Computed values

Within r2SCAN+rVV10, GaB2N3 (Fmm2) is found to have an electron effective mass of 0.55 electron masses.
InGaO3 (indium gallium oxide) (R32, no. 155) (-1.2% equibiaxial strain in (0001)) was studied in RPBE, where its electron effective mass equals 0.15 electron masses.
Al3B5N8 (Pmm2, no. 25) was studied in r2SCAN, where its electron effective mass equals 0.63 electron masses.
Ag3Cu5O4 (C2) was studied in r2SCAN, where its electron effective mass equals 1.38 electron masses.
Within PBE, HfWO5 (hafnium tungsten oxide) (I4mm, no. 107) (remark: doubtful) is found to have an electron effective mass of 0.43 electron masses.
Within rSCAN, Mg3Zn2Se5 (magnesium zinc selenide) (Immm, no. 71) (remark: doubtful) is found to have an electron effective mass of 0.25 electron masses.
Cd2ZnTe3 (Cm) (-1% uniaxial strain along [001]) was studied in mBJ, where its electron effective mass equals 0.15 electron masses.
Within AM05, Ba2SrTi3O9 (barium strontium titanium oxide) (Cmmm, no. 65) (-1.2% [100] uniaxial strain) is found to have an electron effective mass of 0.54 electron masses.
chalcopyrite magnesium silicon arsenide was studied in PBE, where its electron effective mass equals 0.36 electron masses.
Al4TeSeS2 (P3m1, no. 156) (under an applied pressure of 3 GPa) was studied in LAK, where its electron effective mass equals 0.65 electron masses.
Within RPBE, a two-dimensional structure of WSSe (uniaxial strain εyy = +1%, y in-plane and ⊥ shortest lattice vector) is found to have an electron effective mass of 0.38 electron masses.
Ge2TeSe (Pmc21, no. 26) was studied in LDA, where its electron effective mass equals 0.23 electron masses.
Within PBEsol+U, ScCu2GaO4 (scandium copper gallium oxide) (P-3m1, no. 164) (-1.5% equibiaxial strain in (0001)) is found to have an electron effective mass of 0.43 electron masses.
MgCdZn4O6 (magnesium cadmium zinc oxide) (Cm, no. 8) (-2.4% [010] uniaxial strain) was studied in PBE+D3(BJ), where its electron effective mass equals 0.15 electron masses.
the Ca-Mg-Bi compound CaMg2Bi2 (P-3m1, no. 164) was studied in PBEsol+D3(BJ)-ATM, where its electron effective mass equals 0.28 electron masses.
Within r2SCAN, InAl5N6 (Cm) (+2.4% biaxial strain in the (100) plane) is found to have an electron effective mass of 0.28 electron masses.
TlYS2 (thallium yttrium sulfide) (R-3m, no. 166) was studied in PBE, where its electron effective mass equals 1.17 electron masses.
Within r2SCAN, As3N5 (Imm2, no. 44) (+2.4% biaxial strain in (100), no Poisson relaxation) is found to have an electron effective mass of 0.27 electron masses.
Within PBE+D3(BJ), vanadium trifluoride oxide (Pnc2, no. 30) (+1.5% biaxial strain in (100), no Poisson relaxation) (remark: doubtful) is found to have an electron effective mass of 5.49 electron masses.
double perovskite MgLa2TiO6 ([010], [100] shear strain component = +2.25%) was studied in PBEsol, where its electron effective mass equals 2.03 electron masses.
Within GLLB-SC, Mg2CdCaSe4 (Cm) is found to have an electron effective mass of 0.24 electron masses.
Within RPBE, ScTiTaO6 (P42nm) is found to have an electron effective mass of 2.16 electron masses.
Within GLLB-SC, 2H-stannic sulfide (P-3m1, no. 164) (+1.6% equibiaxial strain in (0001)) is found to have an electron effective mass of 0.43 electron masses.
InB7N8 (Cmm2) (at 8 GPa) was studied in GFN1-xTB (tight binding), where its electron effective mass equals 1.00 electron masses.